First-principles data

## (10-11)-oriented Si-XII surface, 5.8 Å film, hydrogen-capped
WC results
ionization potential: 4.70 eV

## GeSiO4 [C2221], (110) surface, 14.9 Å film
PBE+D3 results
ionization potential: 8.18 eV

## (11-20)-oriented hexagonal SZn surface, 7.7 Å film
DFT (PBE) results
ionization potential: 6.22 eV
expt.: SZn (phase not stated): ionisation energy = 7.5 eV

## α-O2Pt [P-3m1], freestanding sheet, 1 layer
vdW-DF-C09 results
ionization potential: 7.23 eV

## (0001)-oriented Na3As-type Rb3Sb surface, 16.7 Å film
DFT (PBEsol) results
ionization potential: 2.12 eV
expt.: Rb3Sb (P63/mmc): ionisation energy = 2.2 eV (film, effective photoemission threshold of photocathode)

## SnGeO4 [I-4m2], (100) surface, 3.9 Å film
HSE06@PBE results
ionization potential: 9.01 eV

## α-GaGeTe, freestanding sheet, 2 layers
r2SCAN+D3(BJ) results
ionization potential: 4.85 eV

## A-type Y2O3 [P-3m1], (0001) surface, 5.8 Å film
r2SCAN meta-GGA results
ionization potential: 6.63 eV

## (001)-oriented anatase HfO2 surface, 10.6 Å film
r2SCAN meta-GGA results
ionization potential: 6.15 eV

## (111)-oriented K2PtCl6-type Cl6Rb2Te surface, 18.3 Å film
HSE06@PBE results
ionization potential: 6.62 eV

## (001)-oriented GeN2OSi surface [P21], 14.4 Å film
revPBE results
ionization potential: 6.18 eV

## ZrTiO4 [P2/c], (001) surface, 5.1 Å film
HSE06 hybrid DFT results
ionization potential: 6.89 eV